When a fluorine-on-oxygen substitution (F_O) in HfZrO4 in Pc, no. 7 (O site, 1 Hf + 2 Zr neighbours at a mean 2.11 Å, net moment 1 μB at charge 0 and 0 μB at charge -1) is calculated with DFT-r2SCAN (remark: one charge would lose its carrier to a band; such values missed their lab check), the relaxation energy (charge 0, from the geometry of charge -1) is 1.18 eV, the Huang Rhys factor (charge 0, from the geometry of charge -1) is 44, the effective phonon energy (charge 0, along the 0/-1 configuration coordinate) is 22 meV and the effective phonon energy (charge -1, along the 0/-1 configuration coordinate) is 24 meV. We ran r2SCAN with HSE06 band edges on a rhenium-on-dysprosium substitution (Re_Dy) in Dy2O3 in Ia-3, no. 206 (at the 8a Wyckoff position with 6 O nearest neighbours, average distance 2.28 Å) and found that its highest stable charge is 4 e and its lowest stable charge is -1 e. We ran RPBE on r2SCAN geometries on cadmium at an interstitial site (Cd_i) in TiTaN2 in I41/amd, no. 141 (alloy with an ordered atomic arrangement) (remark: not checked against measurements; it pushes an atom of Ta off its site) and found that its solution energy (against bulk Cd) is 11.67 eV. When the lanthanum–carbon complex (La_Hf–C_O) in baddeleyite-type HfO2 (4-coordinate O site, mean O–Hf bond length 2.20 Å, spin-only moments 1 μB (charge 0) and 0 μB (charge -1)) is calculated with DFT-HSE06 (remark: such values missed their lab check), the relaxation energy (charge 0, from the geometry of charge -1) is 1.15 eV, the Huang Rhys factor (charge 0, from the geometry of charge -1) is 31, the effective phonon energy (charge 0, along the 0/-1 configuration coordinate) is 31 meV, the relaxation energy (charge -1, from the geometry of charge 0) is 1.12 eV, the Huang Rhys factor (charge -1, from the geometry of charge 0) is 32 and the effective phonon energy (charge -1, along the 0/-1 configuration coordinate) is 29 meV. When a Bi adatom on bare InP(110) is calculated with rev-vdW-DF2 (remark: the same calculation in r2SCAN+rVV10 missed its lab check on barriers), the hopping diffusion barrier in the easiest direction is 0.263 eV and the hopping diffusion barrier in the second easiest direction is 1.047 eV. We ran r2SCAN+rVV10 on polar orthorhombic (Pca21) ZrO2 with N on 3.12% of the anion sites and compensating vacancies on 1.56% of the O sites (clamped to the polar phase's (001) plane at +2% biaxial strain, in its own lowest orientation, Zr32O61N2 cell) and found that its effective coordination number of Zr is 6.5, its mean bond length of Zr is 2.154 Å, its effective coordination number of O is 3.3, its mean bond length of O is 2.154 Å, its effective coordination number of N is 3.8 and its mean bond length of N is 2.148 Å. We ran DFT-HSE06 on the vacancy–magnesium complex (V_Ga–Mg_Ga) in wurtzite GaN (net magnetization 2 μB (q = -2), 1 μB (q = -3)) (remark: the pair isn't bound at some charges; from an extrapolated curve; such barriers missed their lab check, and real ones can be far lower) and found that its classical capture barrier from the configuration-coordinate curves (electron capture at charge -2) is 0.05 eV and its classical capture barrier from the configuration-coordinate curves (hole capture at charge -3) is 1.65 eV. When a ruthenium-on-cadmium substitution (Ru_Cd) in sphalerite-type CdTe (net magnetization 3 μB (q = +1), 4 μB (q = 0), metastable geometry for q = +1) is calculated with DFT-HSE06 (remark: a lower electronic state was found), the mass-weighted displacement ΔQ between the charge states (+1/0) is 5.90 amu^½ Å and the largest displacement of an atom between the charge states (+1/0) is 0.16 Å. We ran LAK on r2SCAN geometries on an O atom (bonded to 2 In and 2 Ga at 1.87 to 2.47 Å) in amorphous In-Ga-Zn-O (In:Ga:Zn = 2:3:1) (non-defective cell, melt-quench realization 8) (remark: such values missed their lab check; a learned potential made the glass) and found that its quadrupole coupling C_Q of ¹⁷O is -3.66 MHz. We ran ωB97X-D3(BJ) on gaseous P(iPr)3⁺ (doublet, cation of: triisopropylphosphine) and found that its Hirshfeld charge on the P atom is 0.43 e, its Hirshfeld charge on each isopropyl ligand is 0.18 e, its Hirshfeld spin population on the P atom is 0.71 and its Hirshfeld spin population on each isopropyl ligand is 0.10. When AlAs in F-43m, no. 216 (under (110)[1-10] shear, all other stress components relaxed) is calculated with DFT-r2SCAN, the shortest Al-As distance (among the unstrained crystal's neighbours, at the highest stress) is 2.49 Å and the longest Al-As distance (among the unstrained crystal's neighbours, at the highest stress) is 2.51 Å. When InMe3 adsorbed on GaAs(110), with one OH on each top Ga and one H on each top As (molecularly adsorbed at 0.74 per nm²) is calculated with RPBE-D3//r2SCAN+rVV10 (remark: not checked against measurements; the surface is metastable, as it has a lower form; at best metastable, as a reacted form is lower in r2SCAN+rVV10), the adsorption energy (negative if bound) is -0.89 eV. We ran RPBE on r2SCAN geometries on an added V atom in Ni3Si in Pm-3m, no. 221 (having replaced one Ni by kick-out, that Ni pushed off its site) and found that its magnetic moment of V is 0.53 μB. We ran B3LYP-D4/C-PCM on Si–O bond cleavage by H3PO4 in the low-k organosilicate cluster model Si(CH3)(OH)2-OSiH3 in aqueous solution (6 additional explicit H₂O, etchant at 1 mol L⁻¹, associative reaction path) (remark: this method missed its lab check) and found that its Gibbs energy rise at 25 °C (between the two points that set ωB97M-V's barrier) is 75.2 kJ/mol. We ran r2SCAN with a full core hole on an O atom (of a hydroxyl; neighbours In at 2.13 Å (which has 5 O), In at 2.14 Å (6 O); H at 0.977 Å; 0.98 Å from the defect) at interstitial H (charge +1; as a hydroxyl; nearest metals In at 2.6 Å, In at 2.8 Å, In at 2.8 Å, Ga at 3.3 Å and In at 3.6 Å) in amorphous In-Ga oxide (In:Ga = 2:1) (1 eV broadening, energy scale calibrated to ZnO's measured peak) (remark: not checked against measurements; a learned potential made the glass) and found that its peak cross-section of the O K-edge absorption (1st of 5 peaks) is 0.70 Mb, its peak cross-section of the O K-edge absorption (2nd of 5 peaks) is 1.11 Mb, its peak cross-section of the O K-edge absorption (3rd of 5 peaks) is 0.93 Mb, its peak cross-section of the O K-edge absorption (4th of 5 peaks) is 0.84 Mb and its peak cross-section of the O K-edge absorption (5th of 5 peaks) is 0.50 Mb. When As-on-Ga substitution at the P-core perfect 60° dislocation of GaP in F-43m, no. 216 (Burgers vector 1/2⟨110⟩, line along ⟨110⟩, glide plane (111), core structure: glide set, with a 5/7 ring and a single period, one defect per 15.4 Å of line) is calculated with DFT-r2SCAN, the distance from As to its nearest atom (at the core, charge 0) is 2.34 Å, the Löwdin charge of As (at the core, charge 0) is 0.27 e, the distance of its best site from the core's centre (charge 0) is 5.2 Å and the excess Voronoi volume of its best site in the clean core (charge 0) is -2.2 %. When the reaction AlH2(acac)* → AlH(acac)* + H* on Al/Ru-terminated RuAl(110) (acac: acetylacetonate) is calculated with r2SCAN+rVV10//rev-vdW-DF2 (remark: this method puts whole depositions too far uphill; the slab's lower magnetic state isn't used), the reaction energy (each species adsorbed separately) is 0.06 eV. When Cu diffusion along the Ir(111)/Ti-terminated TiN(111) coincidence interface (near-coincidence 16:13 cell, rotated through 13.9°, TiN layer under 0.8% and 0.8% in-plane strain) is calculated with RPBE (remark: the same calculation in r2SCAN missed its lab check; an idealized interface; metastable, as the host can rebuild around the defect), the energy of the pair of substitutional Cu and a vacancy on Ir sites above the most stable state of Cu there is 1.17 eV. When a Ga atom (with a share of the trapped electrons; neighbours O at 1.84, 1.89 and 1.96 Å; nearest metal Zn at 2.52 Å; 1.59 Å from the defect) at an O vacancy holding one H (charge -1; as H on metal; the missing O was bonded to 1 Ga and 2 Zn; nearest metals Zn at 1.4 Å, Ga at 1.6 Å, Zn at 2.3 Å, Zn at 3.2 Å and Zn at 3.3 Å) in Ga-Zn-O in the amorphous phase (Ga:Zn at. ratio 1:2) is calculated with DFT-r2SCAN (remark: not checked against measurements; a learned potential made the glass; metals trap two of the electrons, and in HSE06 such forms are almost never as stable as charge +1; without the cell's charged background, about 0.2 eV higher per unit of positive charge; with the core hole its sign may differ), the initial-state Ga 1s binding-energy shift (relative to its element's mean in the defect-free film) is -0.59 eV and the initial-state Ga 1s binding-energy shift (relative to the same atom without the defect) is 0.17 eV. When the gas-phase protolysis Ir(EtCp)(CO)2 + HI → IrI(CO)2 + EtCpH (EtCpH: 1-ethylcyclopentadiene) is calculated with PBE0-D3(BJ)//ωB97X-D3(BJ) (remark: the same calculation in ωB97M-V missed its lab check on activation energies), the activation enthalpy at 298 K (from separated reactants, singlet path) is 76.4 kJ/mol. We ran PBEsol on HSE06 geometries on a ruthenium-on-titanium substitution (Ru_Ti) in rutile TiO2 (charge +1, spin 3/2, about D2h symmetry, nucleus: Ru with 6 O at 1.92 to 1.96 Å, part of the defect and with the most spin) and found that its net spin on the atom (in its Voronoi cell) is 1.786 electrons. When an Ca atom dissolved interstitially in amorphous Si2N2O (charge state +2, EF at midgap, averaged over the lowest-energy site of each cell) is calculated with DFT-r2SCAN (remark: not checked against measurements; a learned potential made the glass; the guest binds to a flaw of the glass in some cells), the solution energy (against bulk Ca) is -1.57 eV and the solution energy (against a free Ca atom) is -3.67 eV. We ran r2SCAN molecular dynamics on a primary O recoil in InGaZnO4 (layered, Ga/Zn ordering, b < a < c, PKA with 1 Ga and 3 In nearest neighbours, 182 atoms at 0 K, fired in the [-0.93 1 -0.13] direction, 51° from the closest bond, track passing 0.7 Å from the O atom 3.3 Å ahead) (remark: may be off, as a trajectory didn't conserve energy well) and found that its greatest kinetic energy of any other atom (after a recoil of 20.6 eV) is 3.1 eV. When one extra Y atom in amorphous SiC:H containing 42% H (charge state +1, averaged over cells) is calculated with PBEsol on r2SCAN geometries (remark: not checked against measurements; the glass is a bond-switching model; a lower path may be missing), the barrier to migrate 10 Å from its lowest site is 2.81 eV.